Relaxed structures from a DFT study of interstitial H near the interface of HfO2 on In-terminated InAs(001)

They can include metastable forms and reference structures, such as a clean host or a free molecule. Learned potentials proposed many of the starting structures, and made any amorphous part.

A periodic cell (As40H3Hf42In48O95, charge -1), relaxed in r2SCAN:
228
Lattice="12.2171 0 0 0 12.2171 0 -0.5656 0.4822 28.2393" pbc="T T T"
O 0.909 0.741 0.061
In 5.898 3.254 0.227
In 12.063 2.757 0.272
In 8.612 6.876 0.428
In 9.291 11.911 0.455
In 2.86 0.078 0.792
In 2.764 6.517 0.769
As 10.663 7.959 1.601
As 1.209 4.634 1.712
As 7.36 4.901 1.703
As 10.366 1.623 1.839
As 7.351 10.799 1.773
As 4.564 1.67 1.932
As 4.526 8.031 1.86
As 1.282 10.664 2.042
In 2.888 3.237 3.249
In 11.897 6.224 3.203
In 9.013 9.29 3.231
In 8.845 3.298 3.257
In 5.971 0.104 3.441
In 11.984 0.13 3.364
In 5.891 6.336 3.365
In 2.885 9.257 3.514
As 1.34 1.708 4.781
As 10.431 4.73 4.798
As 4.331 4.787 4.824
As 1.257 7.663 4.825
As 7.479 7.831 4.827
As 10.416 10.844 4.848
As 7.445 1.73 4.868
As 4.405 10.844 4.948
In 5.852 3.237 6.342
In 12.023 3.221 6.312
In 11.969 9.27 6.306
In 2.823 0.187 6.361
In 8.94 0.171 6.396
In 2.786 6.227 6.412
In 8.946 6.274 6.35
In 5.948 9.31 6.416
As 7.374 4.784 7.847
As 1.3 10.802 7.806
As 4.316 1.732 7.877
As 10.511 1.694 7.856
As 1.25 4.739 7.938
As 4.356 7.778 7.87
As 10.466 7.775 7.885
As 7.444 10.85 7.94
In 8.975 3.287 9.298
In 11.997 12.302 9.347
In 5.834 0.168 9.355
In 2.802 3.232 9.447
In 5.847 6.266 9.43
In 2.791 9.281 9.376
In 11.977 6.313 9.48
In 8.954 9.268 9.455
As 7.415 1.762 10.739
As 1.232 1.659 10.882
As 10.628 10.684 10.937
As 4.306 10.83 10.865
As 4.283 4.812 10.982
As 10.383 4.8 10.959
As 1.297 7.834 11.029
As 7.379 7.757 10.995
In 9.023 12.38 12.033
In 6.003 3.347 12.309
In 11.884 3.174 12.377
In 5.722 9.231 12.424
In 2.765 12.347 12.366
In 8.852 6.246 12.61
In 2.761 6.318 12.616
In -0.001 9.404 12.76
As 7.324 11.045 13.506
As 4.425 1.735 13.617
As 10.204 1.664 13.773
As 1.199 4.589 14.008
As 10.606 7.617 14.112
As 7.327 4.673 14.18
As 4.228 7.937 14.2
As 1.536 11.062 14.292
H 8.222 10.203 14.372
In 5.847 12.457 15.149
In 3.046 3.196 15.225
In 11.845 0.418 15.314
In 8.501 2.69 15.523
In 11.494 5.515 15.523
In 5.581 6.109 15.495
In 9.667 9.126 15.987
In 3.269 9.746 15.967
O 3.9 4.91 16.102
O 11.123 10.76 16.089
O 10.049 4.122 16.176
O 5.256 10.817 16.249
O 6.66 1.674 16.498
O 2.762 1.747 16.641
H 8.131 9.562 16.625
O -0.131 2.006 16.82
O 9.438 1.671 17.222
O 1.58 9.246 17.372
O 10.886 8.357 17.611
O 11.795 5.37 17.725
O 5.623 6.345 17.686
O 8.459 6.593 17.666
Hf 10.715 3.209 17.846
O 4.153 9.084 17.85
Hf -0.188 10.189 17.792
Hf 1.483 1.733 18.046
Hf 3.889 5.289 18.098
Hf 5.72 10.377 18.191
Hf 5.846 1.819 18.327
O 4.707 3.367 18.346
O 0.814 11.956 18.313
O 4.91 12.286 18.525
O 2.285 3.911 18.584
Hf 10.25 6.681 18.566
O 7.551 11.419 18.588
O 2.317 6.54 18.735
O 10.129 10.885 18.652
Hf 9.1 0.5 18.84
Hf 7.086 6.827 19.01
O 6.976 8.902 18.968
Hf 2.601 8.682 19.113
O 0.115 3.097 19.233
O 9.757 4.614 19.184
O 7.567 2.039 19.307
Hf 0.78 5.164 19.46
O 2.598 1.277 19.708
O 10.036 2.142 19.678
O 0.467 9.643 19.728
Hf 8.659 9.976 19.776
O 2.909 10.591 19.807
O 9.049 7.782 19.903
O 11.783 6.883 20.002
O 4.367 5.108 20.091
O 7.246 5.091 20.088
O 4.371 7.908 20.206
Hf 3.47 3.227 20.276
O 5.363 10.448 20.266
Hf 8.472 3.516 20.355
O 5.044 1.897 20.46
Hf 1.248 11.533 20.454
Hf 4.258 12.117 20.489
O 11.738 12.535 20.589
O 9.013 11.862 20.795
O 2.142 4.926 21.017
Hf 11.549 2.392 21.129
O 1.859 7.88 21.14
Hf -0.038 8.436 21.307
O 10.239 9.549 21.281
O -0.285 4.55 21.41
Hf 3.47 6.519 21.435
O 6.89 7.319 21.485
Hf 5.62 8.912 21.536
O 7.684 9.772 21.729
O 1.255 2.534 21.834
O 2.675 12.186 21.867
O 5.83 12.355 21.915
O 9.732 3.248 22.018
O 6.976 3.304 22.044
Hf 8.889 7.963 22.041
O 8.884 5.859 22.061
Hf 10.59 11.526 22.12
O 0.423 10.479 22.202
O 3.746 2.95 22.313
Hf 6.907 5.321 22.351
O 5.007 5.643 22.536
Hf 5.516 1.972 22.615
O 11.204 1.183 22.732
O 10.866 7.45 22.668
Hf 10.569 5.111 22.831
O 4.223 8.085 22.799
Hf 1.421 4.487 22.908
Hf 7.175 11.422 23.172
Hf 2.334 1.476 23.256
O 2.74 5.897 23.34
O 5.596 10.128 23.258
O 9.054 12.274 23.451
O 0.094 5.661 23.852
Hf 9.854 1.963 24.01
O 8.614 8.067 23.998
O 4.105 1.071 24.105
O 6.713 1.076 24.095
O 11.121 3.528 24.142
O 10.855 10.633 24.067
O 1.888 3.181 24.336
O 1.026 0.435 24.363
O 6.862 5.364 24.36
Hf 0.739 10.603 24.403
Hf 4.54 6.159 24.455
Hf 4.277 9.275 24.581
O 9.839 5.751 24.693
O 0.396 8.592 24.7
O 2.758 10.599 24.738
Hf 10.603 7.84 24.827
O 8.396 3.047 24.886
O 7.771 10.547 24.974
O 5.775 7.831 25.078
O 3.208 7.667 25.277
O 4.149 4.546 25.435
O 10.656 0.97 25.552
Hf 11.592 4.823 25.738
Hf 7.487 8.601 25.745
Hf 9.623 11.224 25.672
Hf 8.267 4.887 25.905
Hf 7.013 1.844 25.953
Hf 3.926 12.268 26.02
Hf 1.365 7.379 26.111
O 9.724 9.15 26.06
O 5.067 10.454 26.071
O 1.381 5.348 26.194
Hf 0.362 1.012 26.32
Hf 2.546 3.678 26.311
O 11.537 6.833 26.272
O 0.227 11.118 26.339
O 2.441 1.466 26.478
O 8.23 0.51 26.638
O 0.274 3.133 26.584
O 8.112 6.774 26.618
O 5.293 1.279 26.706
O 6.918 3.657 26.971
O 10.031 4.353 26.971
H 2.899 6.722 27.412
O 1.028 8.461 27.743
O 6.934 8.909 27.675
O 10.086 11.198 27.679
O 3.492 11.5 27.858
O 3.377 4.09 28.003
In -0.419 10.002 28.186
In 5.174 10.106 28.233

A periodic cell (As40H3Hf42In48O95, net moment 1 μB), relaxed in r2SCAN:
228
Lattice="12.2171 0 0 0 12.2171 0 -0.5656 0.4822 28.2393" pbc="T T T"
O 0.875 0.732 0.048
In 5.896 3.26 0.217
In 12.041 2.76 0.252
In 8.628 6.888 0.406
In 9.299 11.902 0.453
In 2.866 0.117 0.728
In 2.771 6.521 0.762
As 10.679 7.961 1.609
As 1.224 4.628 1.716
As 7.387 4.898 1.705
As 7.368 10.782 1.787
As 10.382 1.615 1.856
As 4.576 1.673 1.932
As 4.546 8.028 1.862
As 1.321 10.688 2.03
In 11.926 6.228 3.207
In 2.914 3.246 3.257
In 8.877 3.303 3.267
In 9.045 9.288 3.251
In 5.997 0.11 3.437
In 12.024 0.137 3.367
In 5.923 6.341 3.366
In 2.921 9.281 3.506
As 1.382 1.71 4.813
As 10.47 4.731 4.827
As 4.375 4.786 4.844
As 1.3 7.677 4.83
As 7.486 1.722 4.884
As 7.515 7.824 4.859
As 10.469 10.844 4.869
As 4.451 10.848 4.975
In 12.064 3.223 6.339
In 12.045 9.291 6.328
In 2.875 0.195 6.39
In 8.995 0.171 6.412
In 5.917 3.249 6.357
In 2.838 6.25 6.413
In 8.982 6.263 6.384
In 6 9.318 6.444
As 4.399 1.73 7.906
As 10.567 1.683 7.893
As 7.434 4.764 7.91
As 4.414 7.778 7.901
As 10.527 7.787 7.891
As 1.386 10.798 7.864
As 1.308 4.756 7.955
As 7.512 10.851 7.983
In 5.913 0.18 9.417
In 9.033 3.245 9.361
In 2.898 3.265 9.441
In 2.917 9.307 9.444
In -0.156 12.299 9.38
In -0.185 6.334 9.489
In 5.909 6.278 9.464
In 9.038 9.265 9.486
As 7.493 1.732 10.845
As 1.364 1.65 10.858
As 4.346 4.83 11.027
As 10.448 4.82 10.962
As 1.374 7.841 11.041
As 7.444 7.779 11.016
As 10.688 10.697 10.982
As 4.464 10.809 10.964
In 8.972 12.248 12.203
In -0.123 3.276 12.295
In 6.041 3.333 12.372
In 2.884 12.357 12.382
In 8.943 6.301 12.611
In 5.99 9.335 12.6
In 2.836 6.356 12.651
In 0.017 9.345 12.769
As 10.503 1.642 13.57
As 4.552 1.662 13.684
As 7.771 10.751 13.94
As 1.304 4.62 14.036
As 7.366 4.768 14.17
As 10.606 7.653 14.179
As 4.313 7.981 14.191
As 1.559 11.051 14.235
H 8.077 1.43 14.324
In 6.098 12.373 15.137
In 3.138 3.152 15.236
In 11.892 0.413 15.34
In 8.391 2.709 15.538
In 11.503 5.497 15.485
In 5.592 6.128 15.521
In 9.44 9.399 15.759
In 3.253 9.751 15.955
O 11.081 10.802 16.037
O 10.072 4.049 16.052
O 3.94 4.895 16.087
O 5.192 10.828 16.234
O 6.571 1.71 16.539
O 2.671 1.714 16.598
O -0.187 1.964 16.816
H 8.182 9.331 16.939
O 9.359 1.711 17.192
O 1.563 9.265 17.313
O 10.866 8.366 17.558
O 11.739 5.354 17.667
O 5.594 6.342 17.68
O 8.408 6.544 17.653
Hf -0.266 10.125 17.74
Hf 10.671 3.221 17.815
O 4.12 9.069 17.818
Hf 1.433 1.711 18.038
Hf 3.852 5.279 18.096
Hf 5.673 10.377 18.188
O 0.776 11.941 18.285
Hf 5.79 1.81 18.355
O 4.636 3.349 18.353
Hf 10.216 6.726 18.488
O 7.51 11.407 18.541
O 4.86 12.275 18.532
O 2.239 3.914 18.563
O 10.1 10.903 18.61
O 2.271 6.537 18.69
Hf 9.057 0.502 18.811
Hf 7.063 6.813 19.014
O 6.898 8.89 19.012
O 9.711 4.591 19.133
Hf 2.564 8.674 19.083
O 0.073 3.097 19.199
O 7.527 2.018 19.324
Hf 0.734 5.165 19.436
O 10.012 2.127 19.648
O 2.557 1.267 19.691
O 0.439 9.621 19.675
Hf 8.628 9.964 19.727
O 2.88 10.573 19.789
O 9.015 7.781 19.862
O 11.738 6.87 19.957
O 4.323 5.106 20.079
O 7.207 5.072 20.084
O 4.327 7.905 20.183
Hf 3.406 3.22 20.275
Hf 8.448 3.506 20.333
O 5.325 10.453 20.263
Hf 1.206 11.514 20.397
O 4.986 1.893 20.475
Hf 4.212 12.109 20.496
O 11.706 12.529 20.57
O 8.982 11.85 20.753
O 2.096 4.94 20.993
Hf 11.519 2.382 21.103
O 1.821 7.866 21.109
O 10.209 9.541 21.239
Hf -0.075 8.425 21.267
O -0.32 4.541 21.389
Hf 3.439 6.521 21.422
O 6.87 7.306 21.465
Hf 5.601 8.903 21.503
O 7.663 9.766 21.701
O 1.24 2.541 21.793
O 2.616 12.174 21.848
O 5.792 12.354 21.914
O 9.706 3.233 21.997
O 6.947 3.294 22.044
O 8.862 5.852 22.041
Hf 8.863 7.961 22.014
Hf 10.56 11.518 22.087
O 0.384 10.458 22.167
O 3.707 2.963 22.316
Hf 6.886 5.309 22.34
O 4.987 5.644 22.522
Hf 5.48 1.975 22.612
O 10.843 7.447 22.645
O 11.193 1.175 22.715
Hf 10.544 5.103 22.813
O 4.197 8.082 22.776
Hf 1.398 4.481 22.891
Hf 2.295 1.47 23.229
O 5.584 10.109 23.238
Hf 7.148 11.417 23.151
O 2.716 5.888 23.326
O 9.028 12.273 23.412
O 0.07 5.655 23.834
Hf 9.83 1.953 23.982
O 8.593 8.063 23.975
O 10.831 10.631 24.048
O 4.062 1.065 24.092
O 6.683 1.067 24.092
O 11.092 3.522 24.127
O 1.844 3.168 24.327
O 1.008 0.429 24.359
O 6.845 5.352 24.353
Hf 4.517 6.149 24.439
Hf 0.716 10.596 24.37
Hf 4.256 9.264 24.556
O 9.818 5.745 24.681
O 0.377 8.59 24.695
O 2.736 10.587 24.718
Hf 10.585 7.833 24.806
O 8.381 3.034 24.885
O 7.755 10.545 24.958
O 5.752 7.821 25.063
O 3.185 7.657 25.262
O 4.127 4.531 25.415
O 10.628 0.959 25.532
Hf 11.577 4.817 25.719
Hf 7.468 8.595 25.717
Hf 9.606 11.211 25.661
Hf 6.999 1.829 25.947
Hf 8.248 4.881 25.888
O 9.703 9.139 26.043
Hf 3.908 12.256 25.995
Hf 1.345 7.377 26.102
O 5.05 10.446 26.05
O 1.368 5.345 26.185
Hf 0.331 1.004 26.301
Hf 2.53 3.67 26.295
O 11.521 6.828 26.255
O 0.211 11.11 26.322
O 2.42 1.446 26.504
O 8.213 0.495 26.648
O 0.258 3.129 26.576
O 8.092 6.769 26.608
O 5.271 1.27 26.686
O 6.902 3.648 26.967
O 10.023 4.348 26.967
H 2.9 6.717 27.407
O 1.02 8.454 27.746
O 6.931 8.912 27.66
O 10.084 11.184 27.674
O 3.502 11.491 27.852
O 3.373 4.072 27.989
In -0.403 10.018 28.176
In 5.181 10.112 28.213

A periodic cell (As40H3Hf42In48O95, charge +1), relaxed in r2SCAN:
228
Lattice="12.2171 0 0 0 12.2171 0 -0.5656 0.4822 28.2393" pbc="T T T"
O 0.878 0.723 0.049
In 5.891 3.255 0.222
In 12.044 2.751 0.257
In 8.627 6.877 0.408
In 9.291 11.892 0.464
In 2.861 0.102 0.74
In 2.768 6.511 0.76
As 10.676 7.95 1.612
As 1.222 4.618 1.717
As 7.386 4.889 1.705
As 7.36 10.771 1.792
As 10.38 1.606 1.855
As 4.572 1.663 1.933
As 4.542 8.017 1.861
As 1.315 10.675 2.036
In 11.924 6.218 3.207
In 9.041 9.279 3.249
In 2.912 3.236 3.254
In 8.877 3.294 3.263
In 5.99 0.101 3.439
In 12.018 0.127 3.366
In 5.921 6.332 3.361
In 2.918 9.268 3.505
As 1.375 1.7 4.809
As 10.464 4.725 4.826
As 4.373 4.778 4.841
As 1.297 7.666 4.832
As 7.488 1.711 4.88
As 7.51 7.815 4.855
As 10.467 10.831 4.87
As 4.444 10.837 4.975
In 5.921 3.242 6.342
In 12.058 3.215 6.326
In 12.043 9.28 6.325
In 2.86 0.18 6.38
In 8.989 0.155 6.406
In 2.838 6.241 6.408
In 8.98 6.262 6.378
In 5.994 9.304 6.436
As 4.402 1.717 7.878
As 10.561 1.674 7.883
As 1.302 4.747 7.946
As 7.424 4.769 7.905
As 4.411 7.77 7.904
As 10.523 7.779 7.897
As 1.377 10.788 7.87
As 7.512 10.826 7.981
In 9.033 3.251 9.328
In 2.908 3.253 9.399
In 2.911 9.295 9.442
In -0.172 12.29 9.371
In 5.89 12.365 9.381
In -0.179 6.329 9.482
In 5.913 6.285 9.469
In 9.037 9.249 9.494
As 1.396 1.63 10.817
As 7.463 1.737 10.79
As 4.317 4.838 11.007
As 10.459 4.791 10.953
As 1.357 7.846 11.049
As 10.651 10.721 10.998
As 4.469 10.789 10.967
As 7.448 7.765 11.055
In -0.064 3.259 12.23
In 8.877 12.246 12.163
In 5.957 3.268 12.3
In 2.868 12.323 12.366
In 8.986 6.276 12.604
In 6.015 9.362 12.623
In 2.822 6.357 12.651
In -0.01 9.356 12.762
As 10.571 1.563 13.488
As 4.492 1.66 13.693
As 1.272 4.619 14.031
As 7.766 10.82 14
As 7.307 4.697 14.101
H 9.745 2.617 14.195
As 10.594 7.663 14.186
As 4.33 7.968 14.184
As 1.547 11.034 14.234
In 5.989 12.344 15.14
In 3.092 3.164 15.249
In -0.294 0.402 15.376
In 11.512 5.54 15.513
In 5.58 6.11 15.528
In 8.242 2.937 15.798
In 9.449 9.382 15.809
In 3.231 9.707 15.959
O 11.083 10.797 16.041
O 10.041 4.131 16.11
O 3.92 4.898 16.087
O 5.14 10.81 16.24
O 6.579 1.72 16.498
O 2.652 1.705 16.595
O -0.199 1.969 16.816
H 8.13 9.313 16.915
O 9.333 1.754 17.161
O 1.555 9.243 17.315
O 10.848 8.358 17.546
O 11.755 5.349 17.684
O 5.598 6.326 17.674
O 8.4 6.525 17.66
Hf -0.262 10.117 17.747
Hf 10.693 3.241 17.836
O 4.115 9.043 17.822
Hf 1.429 1.7 18.051
Hf 3.844 5.281 18.101
Hf 5.657 10.36 18.198
O 4.644 3.345 18.328
O 0.769 11.934 18.276
Hf 5.779 1.8 18.363
Hf 10.208 6.72 18.502
O 7.499 11.411 18.525
O 4.853 12.268 18.522
O 2.245 3.913 18.566
O 10.086 10.892 18.587
O 2.268 6.534 18.7
Hf 9.057 0.492 18.796
Hf 7.056 6.807 19.023
O 6.894 8.888 19.01
O 9.717 4.595 19.146
Hf 2.561 8.664 19.097
O 0.084 3.092 19.205
O 7.53 2.028 19.289
Hf 0.74 5.167 19.456
O 10.017 2.123 19.622
O 2.567 1.271 19.689
O 0.436 9.611 19.677
Hf 8.617 9.964 19.73
O 2.874 10.577 19.776
O 9.007 7.779 19.859
O 11.734 6.871 19.96
O 4.331 5.1 20.073
O 7.208 5.063 20.081
O 4.324 7.901 20.188
Hf 3.414 3.216 20.274
Hf 8.445 3.501 20.335
O 5.316 10.449 20.261
Hf 1.198 11.495 20.415
O 5.004 1.889 20.451
Hf 4.205 12.107 20.495
O 11.709 12.526 20.561
O 8.987 11.859 20.718
O 2.108 4.925 21
Hf 11.521 2.372 21.106
O 1.817 7.858 21.113
O 10.203 9.54 21.231
Hf -0.08 8.419 21.279
O -0.316 4.54 21.385
Hf 3.442 6.513 21.431
O 6.866 7.301 21.464
Hf 5.599 8.9 21.51
O 7.659 9.771 21.699
O 1.234 2.532 21.8
O 2.612 12.164 21.845
O 5.781 12.348 21.917
O 9.71 3.224 21.986
O 6.952 3.284 22.039
O 8.86 5.848 22.037
Hf 8.858 7.958 22.018
Hf 10.549 11.515 22.087
O 0.377 10.45 22.165
O 3.712 2.937 22.305
Hf 6.886 5.301 22.348
O 4.985 5.627 22.523
Hf 5.485 1.964 22.619
O 10.836 7.443 22.644
O 11.191 1.165 22.712
Hf 10.542 5.097 22.811
O 4.199 8.068 22.778
Hf 1.394 4.475 22.897
Hf 2.293 1.46 23.236
O 5.575 10.099 23.241
Hf 7.134 11.413 23.179
O 2.715 5.879 23.329
O 9.013 12.277 23.378
O 0.065 5.651 23.833
Hf 9.826 1.944 23.982
O 8.586 8.059 23.974
O 10.819 10.635 24.043
O 4.061 1.056 24.092
O 6.676 1.058 24.102
O 11.09 3.513 24.119
O 1.848 3.161 24.325
O 1.002 0.42 24.359
O 6.841 5.344 24.354
Hf 4.517 6.139 24.444
Hf 0.705 10.588 24.381
Hf 4.247 9.254 24.564
O 9.813 5.735 24.677
O 0.366 8.581 24.693
O 2.726 10.576 24.723
Hf 10.577 7.821 24.811
O 8.377 3.024 24.884
O 7.757 10.542 24.967
O 5.748 7.813 25.067
O 3.181 7.645 25.262
O 4.126 4.521 25.417
O 10.623 0.949 25.529
Hf 11.572 4.806 25.718
Hf 7.462 8.587 25.724
Hf 9.611 11.202 25.681
Hf 8.248 4.871 25.894
Hf 6.999 1.823 25.96
O 9.702 9.13 26.046
Hf 3.905 12.249 26.002
Hf 1.339 7.366 26.102
O 5.046 10.436 26.051
O 1.363 5.333 26.181
Hf 0.329 0.999 26.304
Hf 2.528 3.662 26.299
O 11.516 6.815 26.257
O 0.189 11.1 26.322
O 2.416 1.439 26.497
O 0.251 3.118 26.574
O 8.093 6.762 26.605
O 8.214 0.486 26.654
O 5.27 1.262 26.69
O 6.902 3.641 26.973
O 10.018 4.34 26.964
H 2.893 6.706 27.403
O 1.015 8.445 27.744
O 6.928 8.903 27.664
O 10.078 11.171 27.688
O 3.497 11.483 27.854
O 3.369 4.065 27.991
In -0.408 10.001 28.185
In 5.176 10.102 28.216

A periodic cell (As40H3Hf42In48O95, charge -1), relaxed in r2SCAN:
228
Lattice="12.2171 0 0 0 12.2171 0 -0.5656 0.4822 28.2393" pbc="T T T"
O 0.869 0.732 0.047
In 5.894 3.259 0.217
In 12.036 2.762 0.251
In 8.629 6.892 0.403
In 9.299 11.905 0.454
In 2.865 0.124 0.719
In 2.773 6.52 0.763
As 10.683 7.96 1.606
As 1.226 4.625 1.716
As 7.391 4.899 1.701
As 7.371 10.78 1.786
As 10.386 1.613 1.86
As 4.578 1.67 1.932
As 4.552 8.025 1.86
As 1.328 10.69 2.026
In 11.931 6.227 3.208
In 2.917 3.244 3.261
In 8.883 3.306 3.268
In 9.051 9.287 3.253
In 6 0.106 3.438
In 12.032 0.133 3.372
In 5.93 6.34 3.369
In 2.927 9.281 3.504
As 1.39 1.705 4.817
As 10.478 4.73 4.827
As 4.384 4.781 4.843
As 1.309 7.674 4.824
As 7.495 1.718 4.875
As 7.524 7.82 4.86
As 10.478 10.838 4.871
As 4.457 10.844 4.975
In 12.069 3.216 6.347
In 12.054 9.281 6.333
In 2.886 0.19 6.401
In 9.003 0.17 6.414
In 5.93 3.24 6.356
In 2.844 6.246 6.413
In 8.994 6.263 6.394
In 6.01 9.315 6.449
As 4.426 1.719 7.904
As 10.569 1.679 7.897
As 7.447 4.752 7.905
As 4.424 7.77 7.897
As 10.539 7.783 7.9
As 1.392 10.791 7.863
As 1.32 4.749 7.952
As 7.524 10.849 7.981
In 5.941 0.176 9.438
In 9.035 3.239 9.383
In 2.923 3.258 9.434
In 2.93 9.301 9.446
In -0.153 12.289 9.387
In -0.179 6.314 9.501
In 5.921 6.265 9.463
In 9.059 9.278 9.498
As 1.39 1.643 10.823
As 7.515 1.718 10.875
As 4.362 4.819 11.024
As 10.471 4.793 10.978
As 1.385 7.833 11.035
As 7.465 7.765 10.993
As 10.684 10.715 11.002
As 4.482 10.795 10.965
In -0.115 3.194 12.301
In 9.042 12.302 12.295
In 6.047 3.315 12.395
In 2.881 12.345 12.366
In 2.846 6.343 12.646
In 8.949 6.29 12.609
In 6.007 9.298 12.592
In 0.024 9.338 12.762
As 4.521 1.652 13.675
As 10.472 1.746 13.679
As 7.755 10.734 13.922
As 1.298 4.614 14.014
As 7.39 4.766 14.161
As 10.613 7.66 14.174
As 4.327 7.959 14.193
As 1.576 11.031 14.226
H 7.573 1.513 14.311
In 6.127 12.41 15.126
In 3.126 3.152 15.223
In -0.305 0.411 15.29
In 8.546 2.638 15.357
In 11.52 5.51 15.483
In 5.611 6.101 15.521
In 9.408 9.447 15.687
In 3.275 9.756 15.942
O 11.082 10.805 16.019
O 10.072 4.111 16.082
O 3.949 4.88 16.095
O 5.204 10.832 16.231
O 6.535 1.643 16.603
O 2.658 1.724 16.597
O -0.199 1.965 16.818
H 8.253 9.321 16.967
O 9.339 1.726 17.174
O 1.567 9.277 17.308
O 10.891 8.362 17.581
O 11.756 5.375 17.677
O 5.594 6.334 17.685
O 8.406 6.55 17.658
Hf -0.278 10.123 17.722
Hf 10.659 3.226 17.799
O 4.119 9.071 17.82
Hf 1.418 1.716 18.033
Hf 3.854 5.27 18.101
Hf 5.668 10.387 18.18
O 0.777 11.943 18.287
Hf 5.776 1.8 18.371
O 4.617 3.344 18.382
Hf 10.218 6.729 18.486
O 7.501 11.406 18.545
O 2.229 3.916 18.571
O 10.097 10.922 18.599
O 4.835 12.263 18.553
O 2.274 6.537 18.694
Hf 9.036 0.519 18.786
Hf 7.061 6.819 19.013
O 6.896 8.893 19.006
O 9.713 4.593 19.144
Hf 2.559 8.675 19.071
O 0.061 3.104 19.201
O 7.515 2.01 19.35
Hf 0.727 5.168 19.432
O 10.003 2.121 19.643
O 2.535 1.259 19.697
O 0.434 9.629 19.668
Hf 8.632 9.973 19.712
O 2.879 10.56 19.811
O 9.015 7.786 19.865
O 11.731 6.869 19.971
O 4.313 5.105 20.091
O 7.205 5.076 20.092
O 4.33 7.902 20.185
Hf 3.386 3.218 20.284
Hf 8.444 3.506 20.33
O 5.328 10.451 20.272
Hf 1.204 11.527 20.375
O 4.957 1.885 20.506
Hf 4.207 12.097 20.51
O 11.702 12.534 20.575
O 8.98 11.851 20.746
O 2.088 4.948 20.999
Hf 11.512 2.387 21.094
O 1.817 7.871 21.108
O 10.208 9.548 21.236
Hf -0.077 8.433 21.257
O -0.324 4.54 21.398
Hf 3.432 6.525 21.419
O 6.872 7.31 21.466
Hf 5.599 8.903 21.502
O 7.664 9.77 21.702
O 1.239 2.547 21.788
O 2.606 12.178 21.856
O 5.791 12.354 21.923
O 9.699 3.235 21.998
Hf 8.863 7.97 22.008
O 6.936 3.298 22.05
O 8.859 5.86 22.05
Hf 10.556 11.524 22.075
O 0.38 10.463 22.168
O 3.696 2.98 22.335
Hf 6.882 5.314 22.333
O 4.986 5.66 22.525
Hf 5.469 1.98 22.615
O 10.841 7.456 22.649
O 11.193 1.183 22.715
Hf 10.541 5.108 22.813
O 4.186 8.092 22.778
Hf 1.395 4.484 22.892
Hf 7.15 11.417 23.141
Hf 2.287 1.474 23.225
O 5.587 10.109 23.244
O 2.713 5.891 23.331
O 9.026 12.278 23.41
O 0.066 5.659 23.838
Hf 9.826 1.957 23.975
O 8.592 8.069 23.975
O 10.827 10.634 24.047
O 4.053 1.068 24.095
O 6.679 1.07 24.094
O 11.083 3.528 24.131
O 1.829 3.169 24.333
O 1.006 0.432 24.363
O 6.844 5.354 24.354
Hf 4.512 6.152 24.439
Hf 0.712 10.6 24.356
Hf 4.252 9.267 24.554
O 9.815 5.751 24.685
O 0.376 8.596 24.699
O 2.732 10.59 24.719
Hf 10.582 7.837 24.803
O 8.379 3.036 24.888
O 7.756 10.55 24.958
O 5.748 7.824 25.064
O 3.183 7.66 25.267
O 4.122 4.533 25.415
O 10.624 0.964 25.53
Hf 11.573 4.821 25.72
Hf 7.466 8.601 25.711
Hf 9.605 11.214 25.658
Hf 6.996 1.83 25.945
Hf 8.241 4.885 25.883
O 9.701 9.143 26.044
O 5.048 10.45 26.049
Hf 3.905 12.258 25.992
Hf 1.342 7.381 26.103
O 1.364 5.348 26.189
Hf 0.324 1.005 26.298
Hf 2.525 3.672 26.295
O 11.519 6.833 26.256
O 0.205 11.113 26.319
O 2.417 1.447 26.512
O 0.254 3.132 26.578
O 8.088 6.772 26.606
O 8.21 0.498 26.651
O 5.268 1.272 26.686
O 6.896 3.651 26.965
O 10.02 4.353 26.97
H 2.899 6.717 27.407
O 1.021 8.456 27.749
O 6.933 8.917 27.657
O 10.082 11.187 27.674
O 3.501 11.491 27.852
O 3.371 4.072 27.989
In -0.403 10.022 28.172
In 5.182 10.114 28.21
